Simulation summary

- non-crystalline In-Ga oxide of metal composition In:Ga = 1:5, O atom (bonded to 2 In and 1 Ga; to 2 In and 2 Ga without the defect; 2.35 Å from the defect) at an O vacancy holding one H (charge -1; as H on metal; the missing O was bonded to 3 Ga; nearest metals Ga at 2.0 Å, Ga at 2.2 Å, Ga at 2.2 Å, Ga at 3.4 Å and In at 3.5 Å): LAK on r2SCAN geometries (remark: such values missed their lab check; a learned potential made the glass; it may ionize in a larger cell; metals trap two of the electrons, and in HSE06 such forms are almost never as stable as charge +1) ¹⁷O quadrupole coupling C_Q (eQV_zz/h) -4.97 MHz
- a-In–Ga–Zn–O with cation ratio In:Ga:Zn = 1:4:1, O atom (bonded to 3 Ga; 2.53 Å from the defect) at interstitial H (charge -1; as H on metal; nearest metals Zn at 1.6 Å, Ga at 1.8 Å, Ga at 2.4 Å, Ga at 2.8 Å and Ga at 2.9 Å): LAK on r2SCAN geometries (remark: such values missed their lab check; a learned potential made the glass; usually not the lowest form at this charge; includes a lasting rearrangement of the glass) ¹⁷O quadrupole coupling C_Q (eQV_zz/h) 5.89 MHz
- a-In–Ga–Zn–O with cation ratio In:Ga:Zn = 2:3:1, O atom (bonded to 3 In and 1 Zn; 3.18 Å from the defect) at interstitial H (charge +1; as a hydroxyl; nearest metals Ga at 2.5 Å, Zn at 2.6 Å, Zn at 2.8 Å, In at 2.9 Å and In at 2.9 Å): LAK on r2SCAN geometries (remark: such values missed their lab check; a learned potential made the glass) ¹⁷O quadrupole coupling C_Q (eQV_zz/h) 1.07 MHz
- non-crystalline In-Zn oxide of metal composition In:Zn = 2:1, O atom (bonded to 2 In and 2 Zn; 3.14 Å from the defect) at an O vacancy holding one H (charge +1; as H on metal; the missing O was bonded to 2 In and 2 Zn; nearest metals Zn at 2.2 Å, Zn at 2.3 Å, In at 2.3 Å, In at 2.6 Å and In at 3.0 Å): HSE06 on r2SCAN geometries (remark: such values missed their lab check; a learned potential made the glass) ¹⁷O quadrupole coupling C_Q (eQV_zz/h) 1.43 MHz